First-principles data

TaZn2 (space group Fd-3m), -1% uniaxial strain along [111] / LDA (VWN) (remark: doubtful: it includes the strain energy of another functional's geometry) / E(ε) − E(0) -4.230 meV/atom
IrO2 (space group P42/mnm) / vdW-DF-C09 / electronic density of states near the Fermi level (within about 0.2 eV) 0.473 states/eV per atom
HfTiSiGe (space group Pm) / MACE-MPA-0 (machine-learned potential) / compression modulus 138 GPa
La2RuAlO6 (space group P4/mmm), at 7.5 GPa / GGA-PBEsol / a 3.812 angstrom / cell length c 7.606 angstrom / mass per unit volume 7.542 g/cm3 / average distance from each atom to its closest neighbor 2.034 angstrom / shortest La–neighbor distance in the first coordination shell 2.676 angstrom / longest La–neighbour distance in the first coordination sphere 2.708 angstrom
Ac2ZnGe (space group Fm-3m) / GGA-PBEsol / compression modulus 52 GPa
Cd3Zn3S5Te (space group P3m1) / PET-OMat-S (machine-learned potential) / GH 18.52 GPa / E_Hill 49.82 GPa / elastic constant C11 77.08 GPa / elastic constant C12 40.95 GPa / elastic constant C13 35.73 GPa / elastic constant C33 105.5 GPa
TbCuIn (space group P-62m), -2.25% biaxial strain in the (0001) plane, other dimensions held / GGA-PBEsol / magnetization M 2.04 μ_B/atom
In4AlGaN6 (space group Cm) / SevenNet-l3i5 (machine-learned potential) / mean atomic volume 14.3 Å3/atom